## NaCl-type InP
HSE06 results
c<sub>44</sub>: 38.12 GPa
Voigt-Reuss-Hill Poisson ratio ν<sub>VRH</sub>: 0.278
polycrystalline longitudinal sound velocity: 5.002 km/s
transverse sound velocity v<sub>t</sub> of the polycrystalline aggregate: 2.774 km/s
θ<sub>D</sub> from the mean sound velocity: 335.8 K
lab value: InP (zincblende, F-43m): Poisson's ratio = 0.369 (300 K, stress and strain within {111} plane; derived from measured elastic constants, ultrasonic wave velocity), longitudinal speed of sound = 5.13 km/s (300 K), transverse speed of sound = 3.1 km/s (300 K), Debye temperature = 420 K (273 K, calorimetric)